Within LDA, Al4NPAs2 (space group P-42m) (remark: without LO-TO splitting) is found to have an ω_max(Γ) of 510 cm^-1.
Within PET-OMat-S (machine-learned potential), RbNaZn2Sb2 (space group P-3m1) (remark: without LO-TO splitting) is found to have an ω_max(Γ) of 192 cm^-1.
YPSe4 (space group P-1) (pressurized to 1.5 GPa) was studied in rVV10 (remark: without LO-TO splitting), where its ω_max(Γ) equals 433 cm^-1.
Within PET-OMat-S (machine-learned potential), Ru2CoAl4 (space group R-3m) (uniaxially strained by -1% along [11-20]) (remark: without LO-TO splitting) is found to have an ω_max(Γ) of 348 cm^-1.
Within r²SCAN, CdHg3Zn4Te8 (space group P3m1) (remark: without LO-TO splitting) is found to have an ω_max(Γ) of 192 cm^-1.
Within PET-OMAD-S+D3(BJ) (machine-learned potential), Cs2LiAlCl6 (space group Fm-3m) (+0.75% biaxial strain in the (111) plane) (remark: without LO-TO splitting) is found to have an ω_max(Γ) of 343 cm^-1.
MnPb2 (space group I4/mcm) (sheared by +4.5% between the [110] and [001] axes) was studied in PBEsol (remark: without LO-TO splitting), where its ω_max(Γ) equals 163 cm^-1.
CSi3 (space group R3m) was studied in r²SCAN (remark: without LO-TO splitting), where its ω_max(Γ) equals 769 cm^-1.